DFT results

When a Pca2_1 Hf0.5Zr0.5O2 (011) slab in vacuum (8 cation layers) (polar axis: c, cation order: alternating Hf/Zr planes, cell: 1×2 (75 Å²), adsorbates per cell: 1 OH⁻ (positive face) and 1 H⁺ (negative face)) is calculated with r2SCAN+rVV10 (remark: not checked against measurements), the polar displacement of the cations relative to the anions in the film's middle (in-plane magnitude) is 0.176 Å.
We ran r2SCAN+rVV10 on a free-standing ZrO2 slab (parent phase: antipolar orthorhombic Pbca, orientation: (100), cation layers: 7) (hkl relative to a 10.1 Å × 5.3 Å × 5.1 Å cell, unpassivated) (remark: not checked against measurements) and found that its polar displacement of the cations relative to the anions in the film's middle (out-of-plane magnitude) is 0.001 Å.